{"formula": "Hf2Al4C5", "sg": "R-3m, #166", "case": "interstitial Cl atom", "xc": "r2SCAN", "Δμ_tot of the cell upon incorporation of a single Cl atom [μ_B]": 0.00}
{"formula": "HgSb2", "sg": "P-3m1, #164", "case": "interstitial Cl atom", "xc": "r²SCAN+rVV10", "Δμ_tot of the cell upon incorporation of a single Cl atom [μ_B]": 0.00}
{"formula": "HgSn3SbP", "sg": "P21/m, #11", "case": "interstitial Cl atom", "xc": "r²SCAN+rVV10", "Δμ_tot of the cell upon incorporation of a single Cl atom [μ_B]": 0.00}